Relaxed structures from a DFT study of a Ga vacancy near the interface of Al2O3 on In0.5Ga0.5As(110)

They can include metastable forms and reference structures, such as a clean host or a free molecule. Learned potentials proposed many of the starting structures, and made any amorphous part.

A periodic cell (Al60As54Ga29H4In24O90, charge +1), relaxed in r2SCAN:
261
Lattice="11.849 0 0 0 12.4576 0 0.4713 -0.3127 30.4117" pbc="T T T"
As 1.591 4.083 0.155
As 1.579 8.191 0.193
As 7.335 8.274 0.161
As 1.569 12.374 0.336
As 7.81 4.174 0.45
Ga 3.038 6.141 0.491
Ga 9.059 1.934 0.646
Ga 8.882 6.488 0.672
Ga 8.901 10.066 0.706
As 7.7 12.306 0.786
Ga 2.676 2.036 0.879
Ga 2.678 10.25 0.855
H 8.49 12.316 2.079
In 0.167 4.079 2.368
In 0.229 8.176 2.443
In 6.015 8.154 2.441
In 6.069 4.108 2.485
In 0.109 12.302 2.52
As 4.398 2.059 2.621
As 4.386 6.104 2.579
As 10.397 6.159 2.578
As 4.359 10.193 2.631
As 10.389 10.19 2.645
As 10.437 1.982 2.662
In 5.791 12.342 2.67
As 1.637 4.022 4.588
As 7.599 4.003 4.627
Ga 8.97 6.086 4.636
As 1.689 8.124 4.627
As 7.568 8.138 4.581
Ga 8.927 10.211 4.645
As 1.671 12.302 4.648
Ga 8.936 1.918 4.668
Ga 3.006 1.957 4.698
Ga 3.072 6.057 4.658
Ga 3.015 10.212 4.713
As 7.54 12.299 4.658
In 5.996 3.951 6.716
In 11.888 3.954 6.671
As 4.392 6.016 6.738
As 10.292 6.028 6.729
In 5.987 8.094 6.68
In 11.89 8.102 6.661
As 10.299 10.189 6.696
In 11.899 12.269 6.709
As 4.371 1.891 6.772
As 10.288 1.875 6.757
As 4.396 10.18 6.755
In 5.972 12.274 6.755
Ga 8.931 10.149 8.746
Ga 8.924 1.842 8.843
Ga 2.974 1.857 8.828
As 1.605 3.92 8.791
As 7.553 3.906 8.84
Ga 2.988 5.987 8.768
Ga 8.927 5.979 8.804
As 1.629 8.066 8.753
As 7.575 8.063 8.775
Ga 2.993 10.142 8.789
As 1.631 12.227 8.809
As 7.566 12.222 8.83
As 4.345 5.946 10.832
In 5.95 8.013 10.832
In 11.874 8.006 10.817
As 10.309 10.113 10.789
As 4.314 1.8 10.934
In 5.933 3.86 10.915
In 11.904 3.851 10.912
As 10.284 5.926 10.89
As 4.355 10.091 10.85
In 5.905 12.204 10.857
In 11.899 12.201 10.898
As 10.272 1.801 10.96
Ga 8.827 10.163 12.728
Ga 2.995 5.887 12.884
Ga 8.87 5.943 12.925
As 1.568 7.962 12.924
As 7.527 8.029 12.924
Ga 2.959 10.012 12.877
Ga 8.858 1.81 13.015
As 1.699 3.775 12.986
As 7.504 3.878 13.045
As 1.632 12.098 13.007
As 7.476 12.211 12.951
Ga 3.095 1.685 13.111
As 10.008 10.087 14.845
In 11.678 8.047 14.91
As 4.328 5.818 14.961
As 10.278 5.861 14.964
In 5.881 7.882 14.967
As 4.25 9.926 14.962
In 11.795 12.033 15.029
As 10.425 1.774 15.076
In 12.034 3.902 15.106
As 4.575 1.534 15.231
In 5.97 3.726 15.187
In 6.225 11.639 15.217
Ga 2.591 6.312 16.633
As 8.348 10.321 16.642
Ga 2.629 9.869 16.804
Ga 2.895 1.919 17.012
As 1.651 12.197 17.026
Ga 9.04 5.934 17.083
As 7.44 7.958 17.112
As 1.004 8.082 17.147
As 7.961 3.651 17.157
As 1.591 4.15 17.309
Ga 9.976 2.011 17.455
O 3.586 6.734 18.224
H 3.488 9.498 18.174
O 10.682 10.073 18.327
O 11.083 3.017 18.548
H 7.312 3.675 18.528
O 10.457 0.695 18.941
O 3.455 1.53 18.919
O 10.023 5.625 18.875
O 5.034 4.203 19.108
Al 11.088 11.514 19.145
Al 11.476 4.651 19.233
Al 3.897 8.099 19.34
Al 2.167 0.243 19.363
Al 3.876 5.466 19.386
O 5.317 9.205 19.531
Al 7.13 8.614 19.6
Al 9.865 9.251 19.608
O 8.148 10.047 19.623
O 8.84 7.814 19.758
O 0.839 11.41 19.901
O 6.324 11.776 19.919
Al 11.25 1.987 20.043
Al 4.068 2.828 19.973
O 2.847 4.254 20.221
Al 9.035 6.197 20.248
O 3.293 11.351 20.184
O 1.169 1.525 20.29
O 2.313 8.485 20.281
Al 4.979 10.761 20.319
O 5.982 2.437 20.43
Al 6.298 4.16 20.37
O 0.729 5.798 20.393
O 4.594 6.753 20.394
O 7.39 5.545 20.484
Al 1.948 10.224 20.55
O 11.308 8.648 20.705
Al 6.37 0.804 20.764
O 10.957 3.739 20.808
O 10.137 10.945 20.755
Al 8.264 11.319 20.776
Al 0.834 7.527 20.873
O 8.11 0.658 21.08
O 6.811 8.092 21.369
Al 1.739 4.747 21.508
Al 5.949 6.509 21.533
O 10.709 1.294 21.678
O 3.604 2.275 21.659
Al 1.92 1.925 21.825
O 5.468 4.688 21.856
O 9.848 6.085 21.872
Al 11.224 10.089 21.956
O 5.282 0.505 22.058
O 5.07 10.311 22.075
Al 9.049 1.538 22.236
O 1.247 10.056 22.163
Al 10.205 4.355 22.283
O 7.825 10.627 22.383
O 1.2 3.344 22.534
Al 6.539 9.377 22.54
O 8.76 3.268 22.619
O 2.698 5.58 22.709
O 0.624 7.172 22.689
O 1.467 0.624 22.961
Al 4.865 2.072 22.989
Al 10.684 7.298 22.993
Al 11.519 0.539 23.059
O 5.231 6.76 23.118
O 10.468 9.019 23.176
Al 4.801 11.704 23.23
Al 4.408 5.166 23.331
O 11.093 11.365 23.304
O 8.981 0.56 23.707
O 11.161 4.511 23.737
Al 2.007 9.769 23.725
O 2.936 8.294 23.836
O 6.484 2.06 23.883
Al 2.019 6.737 23.914
O 4.323 3.534 24.018
Al 7.998 11.511 23.963
O 4.126 0.836 24.138
Al 7.607 3.407 24.128
O 3.268 10.985 24.13
O 6.203 8.863 24.17
O 6.292 11.788 24.184
Al 0.506 3.124 24.309
O 11.222 1.688 24.356
Al 4.583 7.781 24.387
Al 2.39 0.691 24.493
O 10.188 6.849 24.622
Al 10.76 10.155 24.597
O 6.906 4.855 24.661
O 3.685 6.14 24.904
O 0.739 9.792 24.918
O 2.108 2.364 24.955
O 8.903 10.389 24.956
Al 9.547 1.398 25.229
Al 6.019 0.749 25.29
Al 11.287 5.467 25.271
O 8.848 3.034 25.35
O 0.97 6.512 25.393
Al 3.739 2.928 25.567
O 12.137 3.963 25.868
Al 6.608 8.632 25.89
O 2.108 -0.086 26.036
O 7.752 0.563 25.952
Al 3.373 11.132 25.965
O 7.573 7.127 26.052
O 4.87 8.311 26.107
Al 9.324 7.153 26.154
O 5.028 1.908 26.333
Al 6.887 5.436 26.294
O 4.974 11.601 26.309
O 10.811 10.424 26.372
Al 3.835 5.733 26.645
O 3.037 4.113 26.736
O 10.247 5.767 26.761
O 2.563 9.826 26.824
Al 0.69 10.051 26.772
Al 9.026 10.212 26.788
O 10.13 1.532 26.876
O 7.177 9.94 26.924
O 5.423 5.581 27.108
Al 9.024 3.168 27.155
Al 1.232 6.931 27.152
Al 1.367 3.779 27.267
O 9.487 8.482 27.294
O 2.95 7.085 27.428
O 7.776 4.431 27.482
Al 3.788 8.682 27.502
O 12.188 8.385 27.588
Al 7.954 0.449 27.722
Al 5.797 10.85 27.697
Al 1.792 0.426 27.804
O 0.975 2.074 27.804
O 0.79 5.384 27.96
O 0.528 11.57 27.954
O 9.115 11.58 27.98
Al 4.977 1.325 28.091
O 6.314 -0.003 28.3
O 3.412 0.658 28.294
Al 11.119 1.962 28.254
O 8.069 2.103 28.252
O 10.439 3.616 28.318
Al 10.9 5.316 28.354
O 4.779 9.692 28.478
Al 10.702 8.345 28.632
Al 6.977 3.43 28.841
Al 10.758 11.576 28.801
O 5.449 2.701 29
O 10.532 6.698 29.363
O 10.715 0.809 29.512
O 10.597 9.903 29.501
H 4.573 5.837 29.751

A periodic cell (Al60As54Ga29H4In24O90, charge +1), relaxed in r2SCAN:
261
Lattice="11.849 0 0 0 12.4576 0 0.4713 -0.3127 30.4117" pbc="T T T"
As 1.57 4.032 0.166
As 1.565 8.142 0.206
As 7.339 8.229 0.159
As 7.82 4.112 0.422
As 1.54 12.309 0.354
Ga 3.02 6.09 0.494
Ga 9.072 1.877 0.627
Ga 8.883 6.437 0.662
Ga 8.901 10.031 0.699
As 7.7 12.263 0.788
Ga 2.643 1.974 0.881
Ga 2.664 10.199 0.871
H 8.477 12.273 2.088
In 0.154 4.035 2.378
In 6.013 8.11 2.438
In 6.064 4.058 2.459
In 0.213 8.132 2.452
In 0.094 12.253 2.537
As 4.383 2.016 2.612
As 4.382 6.059 2.575
As 10.382 6.114 2.584
As 4.356 10.147 2.637
As 10.425 1.937 2.661
As 10.373 10.145 2.653
In 5.78 12.302 2.666
As 1.627 3.988 4.595
As 7.58 3.968 4.618
Ga 8.953 6.05 4.639
As 1.679 8.088 4.633
As 7.552 8.101 4.589
Ga 8.908 10.175 4.65
Ga 2.998 1.923 4.697
Ga 8.919 1.883 4.663
Ga 3.065 6.021 4.656
Ga 3.007 10.175 4.717
As 1.665 12.267 4.655
As 7.522 12.264 4.662
In 5.981 3.926 6.712
In 11.874 3.927 6.673
As 4.375 5.99 6.745
As 10.277 6 6.735
In 5.971 8.066 6.687
In 11.875 8.075 6.664
As 10.283 10.162 6.703
In 11.882 12.242 6.702
As 10.271 1.849 6.755
As 4.357 1.867 6.777
As 4.381 10.152 6.765
In 5.956 12.247 6.76
Ga 2.956 1.842 8.832
Ga 8.906 1.825 8.84
As 1.583 3.903 8.799
As 7.535 3.89 8.841
Ga 2.967 5.97 8.774
Ga 8.912 5.961 8.81
As 1.604 8.047 8.765
As 7.559 8.043 8.785
Ga 2.973 10.121 8.795
Ga 8.912 10.131 8.754
As 1.616 12.209 8.799
As 7.548 12.204 8.839
As 4.328 5.938 10.838
In 5.936 8.001 10.844
In 11.845 7.995 10.831
As 10.276 10.101 10.81
As 4.3 1.794 10.938
In 11.878 3.846 10.918
In 5.916 3.853 10.918
As 10.25 5.915 10.911
As 4.344 10.078 10.853
In 5.89 12.195 10.871
In 11.866 12.191 10.867
As 10.245 1.795 10.962
Ga 8.789 10.159 12.754
Ga 2.984 5.892 12.893
Ga 8.829 5.937 12.948
As 1.55 7.961 12.934
Ga 2.956 9.996 12.88
As 1.647 12.098 12.941
Ga 8.823 1.808 13.013
As 1.679 3.788 12.99
As 7.489 8.027 12.955
As 7.435 12.211 12.986
Ga 3.075 1.703 13.11
As 7.458 3.868 13.071
In 11.661 8.055 14.922
As 9.989 10.096 14.864
In 11.766 12.058 14.88
As 10.41 1.795 15.046
As 4.316 5.828 14.976
As 10.245 5.88 14.979
In 5.873 7.896 15.031
As 4.218 9.932 14.988
In 12.007 3.929 15.101
In 5.924 3.709 15.23
As 4.489 1.519 15.27
In 6.197 11.644 15.279
Ga 2.591 6.318 16.655
As 8.34 10.36 16.689
Ga 2.59 9.835 16.819
As 1.544 12.167 17.001
Ga 2.824 1.99 17.057
Ga 9.029 5.972 17.116
As 7.958 3.673 17.159
As 7.446 8.009 17.173
As 0.974 8.055 17.171
As 1.536 4.178 17.325
Ga 9.967 2.019 17.425
O 3.602 6.755 18.231
H 3.456 9.543 18.19
O 10.663 10.11 18.318
O 11.02 3.047 18.552
H 7.355 3.637 18.551
Al 11.436 11.601 18.582
O 10.541 0.676 18.817
O 3.434 1.572 18.9
O 10.011 5.694 18.904
O 5.085 4.233 19.091
Al 11.434 4.666 19.264
Al 2.212 0.242 19.381
Al 3.928 5.491 19.39
Al 3.916 8.117 19.361
O 5.318 9.232 19.509
O 5.938 12.036 19.524
Al 7.145 8.741 19.671
Al 9.928 9.418 19.709
O 8.873 7.978 19.813
O 8.039 10.243 19.773
O 0.842 11.407 19.835
Al 11.244 1.953 20.003
Al 4.128 2.848 19.952
O 2.893 4.273 20.195
Al 4.959 10.831 20.212
O 3.248 11.365 20.21
O 1.172 1.522 20.269
Al 9.042 6.332 20.261
O 2.33 8.486 20.288
O 6.04 2.478 20.439
Al 6.348 4.205 20.366
O 0.739 5.792 20.39
O 4.62 6.782 20.404
O 7.408 5.63 20.477
Al 1.916 10.221 20.537
Al 6.352 0.786 20.624
O 11.374 8.647 20.732
O 10.963 3.725 20.812
Al 0.864 7.514 20.882
O 10.164 10.815 20.941
O 8.073 0.58 21.084
Al 8.488 11.284 21.06
O 6.82 8.156 21.413
Al 1.78 4.759 21.476
Al 5.979 6.558 21.544
O 10.666 1.249 21.622
O 3.647 2.281 21.624
Al 1.964 1.936 21.781
O 5.502 4.719 21.84
O 9.862 6.111 21.87
O 5.342 0.519 22.01
Al 11.286 10.043 22.043
O 5.121 10.361 21.985
Al 9.01 1.516 22.222
O 1.277 10.073 22.176
Al 10.199 4.365 22.262
O 1.25 3.357 22.488
O 8.764 3.256 22.604
Al 6.563 9.457 22.59
O 7.865 10.676 22.589
O 2.727 5.586 22.691
O 0.651 7.16 22.701
O 1.514 0.619 22.895
Al 4.925 2.066 22.946
Al 11.566 0.516 22.965
Al 10.712 7.287 23.016
O 5.256 6.756 23.135
Al 4.795 11.717 23.139
Al 4.436 5.164 23.309
O 10.52 8.999 23.263
O 11.152 11.374 23.376
O 11.191 4.515 23.699
Al 2.014 9.763 23.739
O 9.026 0.604 23.75
O 2.947 8.291 23.849
O 6.499 2.027 23.889
Al 2.041 6.723 23.918
O 4.36 3.531 23.99
O 4.144 0.836 24.097
Al 7.617 3.363 24.123
O 3.267 10.994 24.104
O 11.341 1.717 24.246
Al 0.587 3.164 24.237
O 6.17 8.87 24.192
Al 7.947 11.633 24.227
O 6.198 11.733 24.177
Al 4.594 7.778 24.393
Al 2.408 0.679 24.451
O 10.184 6.806 24.625
O 6.942 4.821 24.657
Al 10.762 10.17 24.657
O 2.14 2.362 24.905
O 3.686 6.127 24.898
O 0.76 9.795 24.95
O 8.923 10.402 25.035
Al 9.793 1.502 25.121
Al 5.878 0.659 25.297
O 8.897 3.011 25.324
Al 11.291 5.442 25.258
O 0.977 6.487 25.392
Al 3.756 2.93 25.534
O 12.151 3.935 25.825
O 7.608 0.349 25.902
Al 6.603 8.608 25.902
Al 3.359 11.105 25.939
O 2.133 -0.076 26.014
O 7.572 7.102 26.046
O 4.871 8.27 26.13
Al 9.324 7.114 26.156
O 4.979 1.875 26.339
Al 6.896 5.407 26.284
O 4.941 11.585 26.339
O 10.827 10.363 26.447
Al 3.844 5.716 26.635
O 3.038 4.099 26.711
O 10.178 1.48 26.811
O 10.254 5.726 26.757
O 2.575 9.804 26.829
Al 0.71 10.007 26.799
Al 9.025 10.158 26.836
O 7.162 9.9 26.959
Al 9.027 3.128 27.122
O 5.429 5.531 27.095
Al 1.373 3.75 27.229
Al 1.236 6.886 27.153
O 9.482 8.424 27.317
O 2.952 7.052 27.437
O 7.789 4.393 27.463
Al 3.787 8.651 27.515
O 12.204 8.338 27.607
Al 7.904 0.374 27.656
Al 5.774 10.817 27.721
Al 1.805 0.412 27.775
O 0.983 2.053 27.775
O 0.79 5.333 27.949
O 0.556 11.555 27.948
O 9.103 11.556 27.983
Al 4.959 1.296 28.105
Al 11.128 1.919 28.223
O 8.053 2.037 28.152
O 6.288 -0.038 28.326
O 3.396 0.638 28.342
O 10.433 3.563 28.286
Al 10.9 5.267 28.347
O 4.765 9.657 28.506
Al 10.713 8.299 28.641
Al 6.992 3.376 28.805
Al 10.764 11.539 28.767
O 5.458 2.674 28.993
O 10.54 6.645 29.365
O 10.717 0.775 29.482
O 10.598 9.871 29.49
H 4.549 5.788 29.749

A periodic cell (Al60As54Ga29H4In24O90, charge +1), relaxed in r2SCAN:
261
Lattice="11.849 0 0 0 12.4576 0 0.4713 -0.3127 30.4117" pbc="T T T"
As 1.558 4.013 0.172
As 1.552 8.121 0.213
As 7.341 8.222 0.161
As 7.821 4.104 0.423
As 1.515 12.284 0.367
Ga 3.011 6.071 0.502
Ga 9.076 1.874 0.62
Ga 8.885 6.427 0.66
Ga 8.899 10.03 0.702
As 7.697 12.261 0.787
Ga 2.614 1.949 0.899
Ga 2.652 10.178 0.876
H 8.467 12.274 2.091
In 0.144 4.027 2.387
In 6.009 8.1 2.44
In 6.056 4.046 2.46
In 0.204 8.12 2.461
As 4.372 2.004 2.613
As 4.376 6.049 2.58
As 10.372 6.104 2.589
As 4.349 10.135 2.637
In 0.083 12.239 2.556
As 10.418 1.927 2.662
As 10.363 10.133 2.66
In 5.772 12.292 2.672
As 1.62 3.981 4.601
As 7.569 3.96 4.62
Ga 8.943 6.042 4.645
As 1.672 8.081 4.638
As 7.541 8.092 4.594
Ga 2.991 1.917 4.704
Ga 8.91 1.877 4.666
Ga 3.059 6.015 4.663
Ga 3.001 10.168 4.721
Ga 8.898 10.165 4.657
As 1.659 12.259 4.665
As 7.514 12.256 4.666
In 5.973 3.922 6.719
In 11.866 3.923 6.68
As 10.268 5.995 6.739
In 5.963 8.061 6.696
In 11.867 8.071 6.671
As 10.274 10.157 6.709
In 11.873 12.238 6.712
As 10.262 1.846 6.757
As 4.349 1.863 6.783
As 4.366 5.986 6.752
As 4.374 10.147 6.769
In 5.948 12.243 6.767
Ga 2.947 1.842 8.839
Ga 8.898 1.825 8.846
As 1.574 3.902 8.806
As 7.527 3.889 8.846
Ga 2.958 5.969 8.783
Ga 8.904 5.96 8.817
As 1.595 8.046 8.772
As 7.551 8.042 8.792
Ga 2.965 10.12 8.801
Ga 8.904 10.13 8.762
As 1.607 12.209 8.807
As 7.54 12.204 8.845
As 4.319 5.939 10.846
In 11.836 7.998 10.839
As 10.265 10.104 10.819
As 4.292 1.797 10.944
In 11.869 3.848 10.926
In 5.91 3.856 10.927
As 10.241 5.918 10.917
In 5.927 8.002 10.852
As 4.336 10.081 10.855
In 5.882 12.198 10.879
In 11.856 12.193 10.876
As 10.236 1.798 10.968
Ga 8.776 10.164 12.763
Ga 2.975 5.899 12.903
As 1.542 7.968 12.939
Ga 2.95 10.002 12.885
As 1.641 12.104 12.946
Ga 8.811 1.814 13.022
As 1.669 3.794 12.998
Ga 8.818 5.944 12.955
As 7.477 8.032 12.964
As 7.423 12.217 12.995
Ga 3.067 1.71 13.117
As 7.447 3.875 13.081
In 11.655 8.068 14.928
As 9.979 10.107 14.871
In 11.757 12.067 14.882
As 4.301 5.837 14.989
As 10.235 5.895 14.982
In 5.867 7.902 15.048
As 4.213 9.941 14.991
As 10.395 1.798 15.053
In 11.983 3.937 15.101
In 5.917 3.725 15.249
As 4.478 1.536 15.277
In 6.188 11.655 15.293
Ga 2.574 6.339 16.666
As 8.334 10.375 16.699
Ga 2.586 9.852 16.822
As 1.533 12.179 17
Ga 2.802 1.996 17.057
Ga 9.036 5.984 17.129
As 7.954 3.691 17.159
As 7.448 8.024 17.183
As 0.963 8.08 17.179
As 1.513 4.192 17.323
Ga 9.955 2.015 17.436
O 3.591 6.779 18.233
H 3.46 9.569 18.188
O 10.651 10.124 18.327
O 10.95 3.063 18.58
H 7.362 3.649 18.556
Al 11.424 11.615 18.587
O 10.535 0.686 18.821
O 3.406 1.593 18.897
O 10.037 5.715 18.903
O 5.085 4.273 19.066
Al 11.481 4.685 19.226
Al 2.193 0.261 19.384
Al 3.926 5.517 19.392
Al 3.92 8.14 19.359
O 5.325 9.247 19.505
O 5.912 12.044 19.459
Al 7.152 8.765 19.684
Al 9.925 9.444 19.729
O 8.877 7.998 19.812
O 8.04 10.267 19.816
O 0.838 11.417 19.831
Al 4.136 2.867 19.93
Al 11.206 1.979 20.043
O 2.9 4.282 20.183
Al 4.958 10.848 20.199
O 3.247 11.392 20.215
O 1.148 1.52 20.291
Al 6.355 4.219 20.335
Al 9.065 6.353 20.261
O 2.344 8.524 20.289
O 6.017 2.483 20.357
O 0.798 5.853 20.379
O 4.619 6.809 20.404
O 7.426 5.646 20.472
Al 1.921 10.248 20.537
Al 6.339 0.79 20.559
O 11.139 3.784 20.804
O 11.377 8.676 20.755
Al 0.883 7.555 20.888
O 10.175 10.851 20.947
O 8.04 0.602 21.064
Al 8.504 11.333 21.086
O 6.831 8.172 21.424
Al 1.792 4.774 21.464
Al 5.985 6.573 21.534
O 10.532 1.332 21.641
O 3.685 2.296 21.617
Al 2 1.94 21.774
O 5.506 4.738 21.809
O 9.933 6.163 21.849
O 5.328 0.486 21.95
O 5.124 10.352 21.976
Al 11.292 10.086 22.053
Al 10.353 4.432 22.228
O 1.281 10.099 22.176
Al 8.762 1.633 22.303
O 1.313 3.363 22.489
O 8.928 3.425 22.584
Al 6.581 9.478 22.6
O 7.868 10.722 22.616
O 2.751 5.571 22.707
O 0.693 7.214 22.714
O 1.51 0.631 22.881
Al 11.518 0.583 22.913
Al 5.052 2.074 22.868
Al 10.75 7.333 23.016
O 5.27 6.756 23.134
Al 4.8 11.724 23.099
O 6.829 2.216 23.237
Al 4.477 5.146 23.309
O 10.539 9.042 23.284
O 11.154 11.43 23.377
O 11.323 4.595 23.677
Al 2.007 9.762 23.727
O 9.02 0.652 23.803
Al 2.071 6.726 23.92
O 2.968 8.307 23.875
O 4.503 3.493 24.006
Al 7.714 3.534 23.991
O 4.231 0.847 24.107
O 3.244 11.029 24.093
O 11.387 1.781 24.217
Al 0.665 3.194 24.218
O 6.182 8.873 24.202
O 6.166 11.708 24.186
Al 7.932 11.687 24.264
Al 2.449 0.657 24.416
Al 4.615 7.771 24.399
O 10.211 6.824 24.618
O 6.921 4.864 24.663
Al 10.759 10.229 24.662
O 2.199 2.351 24.876
O 3.716 6.116 24.904
O 0.776 9.845 24.962
Al 9.856 1.606 25.07
O 8.914 10.444 25.057
O 8.893 3.073 25.288
Al 11.339 5.466 25.253
O 1.013 6.507 25.405
Al 5.704 0.354 25.512
Al 3.809 2.882 25.512
O 12.192 3.941 25.815
O 7.477 0.296 25.929
Al 6.609 8.609 25.912
Al 3.283 11.036 25.931
O 2.166 -0.063 26.014
O 7.589 7.111 26.05
Al 9.345 7.12 26.146
O 4.878 8.272 26.145
Al 6.903 5.425 26.297
O 4.974 1.785 26.369
O 4.878 11.438 26.396
O 10.821 10.355 26.46
Al 3.86 5.688 26.637
O 3.08 4.058 26.699
O 10.286 5.739 26.745
O 10.153 1.508 26.773
Al 0.693 9.984 26.816
Al 9.02 10.158 26.846
O 2.555 9.755 26.864
O 7.152 9.888 26.999
Al 9.008 3.129 27.097
O 5.443 5.54 27.122
Al 1.403 3.738 27.22
Al 1.249 6.876 27.172
O 9.479 8.423 27.322
O 7.796 4.405 27.466
O 2.966 7.016 27.453
Al 3.791 8.61 27.541
O 12.195 8.319 27.617
Al 7.869 0.367 27.658
Al 1.805 0.414 27.769
O 0.977 2.048 27.756
Al 5.763 10.75 27.813
O 0.558 11.554 27.938
O 0.806 5.314 27.952
O 9.09 11.569 27.977
O 8.025 2.036 28.125
Al 4.94 1.31 28.171
Al 11.117 1.924 28.193
O 6.245 -0.062 28.34
O 10.418 3.562 28.268
Al 10.909 5.256 28.337
O 3.382 0.641 28.381
Al 10.702 8.288 28.648
O 4.749 9.593 28.577
Al 6.997 3.391 28.806
Al 10.761 11.54 28.757
O 5.459 2.699 29.012
O 10.538 6.628 29.364
O 10.71 0.78 29.454
O 10.591 9.872 29.481
H 4.539 5.77 29.757
